First-principles data

- LuS (100) (Fm-3m) on a GeSb2Te4 (0001) (R-3m) substrate: r²SCAN+rVV10 (remark: this method failed a lab check: work of separation) work of separation W_sep 0.85 J/m^2
- Rh (111) on MoN-ended δ-MoN-structured MoN (11−20): r²SCAN+rVV10 work of separation W_sep 4.02 J/m^2, effective work of adhesion min(W_sep, 2γ_metal) 4.02 J/m^2, Young's contact angle 59 deg, interfacial spacing d 2.00 Å
- Ru (0001) (P63/mmc) contact to RbLuS2 (0001) (R-3m): r²SCAN+rVV10 with HSE06 band edges (remark: this method failed a lab check: a barrier's change between two metals on one substrate) electron injection barrier 3.01 eV, hole injection barrier 0.22 eV
- Sr2ZnN2 (110) (I4/mmm) on a KLaTe2 (10-14) (R-3m) substrate: r²SCAN+rVV10 work of separation W_sep 0.81 J/m^2, shortest interatomic distance across the interface 2.44 Å, interfacial dipole -1.44 eV
- Rh (001) on β-NaFeO2-structured MgSiN2 (010): r²SCAN+rVV10 (remark: this method failed its lab check) work of separation W_sep 2.61 J/m^2, effective work of adhesion min(W_sep, 2γ_metal) 2.61 J/m^2, Young's contact angle 99 deg
- (100)-oriented PtGe2 contact on (001)-oriented germanium, with gallium substituted for germanium at the interface, 0.78×10¹⁴ per cm²: DFT (r2SCAN) (remark: the contact is strongly strained; an idealized interface; this method failed its lab check) energy of segregation from the germanium interior to the interface -0.49 eV, impurity segregation energy (interface minus bulk PtGe2) -0.16 eV
- P63/mmc InGaO3(0001) on P-3m1 Ho2O2Se(0001): r²SCAN+rVV10 work of separation W_sep 1.43 J/m^2, shortest interatomic distance across the interface 1.92 Å, interfacial dipole 0.73 eV
- Rb2HgO2 (001) (I4/mmm) on a ScNiBi (100) (F-43m) substrate: r²SCAN+rVV10 work of separation W_sep 0.51 J/m^2, shortest interatomic distance across the interface 1.84 Å, interfacial dipole -2.25 eV
- MoTe2 (001) (P21/m) contact to Mg2Sn (111) (Fm-3m): r²SCAN+rVV10 with HSE06 band edges (remark: this method failed a lab check: a barrier's change between two metals on one substrate) electron injection barrier 0.31 eV, hole injection barrier -0.26 eV
- single-layer PdS2 on an Au (111) electrode: r²SCAN+rVV10 with HSE06 band edges (remark: this method failed a lab check: a barrier's change between two contacts, against spectra) electron injection barrier 0.58 eV, hole injection barrier 1.657 eV
- YZn (111) (Pm-3m) contact to Mg4Ta2O9 (0001) (P-3c1): r²SCAN+rVV10 with HSE06 band edges (remark: this method failed a lab check: a barrier's change between two metals on one substrate) electron injection barrier 0.75 eV, hole injection barrier 5.13 eV
- In (101) on rock salt-structured ZrC (110): r²SCAN+rVV10 interfacial spacing d 2.15 Å
- 4H-SiC (000-1) covered by HfGe: DFT (r2SCAN) interfacial energy 1.78 J/m^2
- Bi4Se3 (0001) (R-3m) on a TiO2 (101) (I41/amd) substrate: r²SCAN+rVV10 shortest interatomic distance across the interface 2.91 Å, interfacial dipole -0.84 eV
- diamond (111) covered by Hf5Si3: r²SCAN with HSE06 band edges (remark: this method failed its lab check) electron injection barrier 4.14 eV, hole injection barrier 1.16 eV
- CdGeAs2 (110) (I-42d) deposited on CdS (110) (F-43m): r²SCAN+rVV10 (remark: not checked against measurements) valence band offset ΔEv (positive if lower in CdS) 1.18 eV, conduction band offset ΔEc (positive if lower in CdS) -0.21 eV
- P4/nmm LaOF(101) on monolayer MoTe2: r²SCAN+rVV10 (remark: this method missed its lab check) out-of-plane static dielectric constant of the film 13.6
- largely disordered NiTi on amorphous HfSiO4: DFT (r2SCAN) (remark: a learned potential made the glass) work function of the metal surface exposed by separating the interface 3.447 eV, work per unit area to separate the interface without relaxation 2.820 J/m^2
- crystalline Ti3Zr electrode on a-HfO2, interfacial oxygen 7 nm⁻²: DFT (r2SCAN) (remark: a learned potential made the glass) work function of the metal surface exposed by separating the interface 3.552 eV, work per unit area to separate the interface without relaxation 3.288 J/m^2
- arsenene on GaSe: r²SCAN+rVV10 binding energy per unit area 11.54 meV Å⁻², vdW gap width 3.667 Å, interfacial dipole 0.05 eV
- InSe/SnS bilayer: HSE06 with r²SCAN's spin-orbit shift computed band gap Eg of SnS 2.126 eV, computed band gap Eg of InSe 2.388 eV
- Co2FeAl (110) (Fm-3m) on an AlInAs2 (100) (P-4m2) [zincblende (110)] substrate: r²SCAN+rVV10 shortest interatomic distance across the interface 2.29 Å, interfacial dipole 0.21 eV
- BiOCl (001) (P4/nmm) deposited on BaTiO3 (11-20) (R3m): r²SCAN+rVV10 with HSE06 band edges valence band offset ΔEv (positive if lower in BaTiO3) -0.86 eV
- amorphous B0.5Ba0.5O0.91N0.23 on GaN: dielectric-dependent PBE0 (remark: a learned potential made the glass) computed electronic band gap of the insulating layer 5.323 eV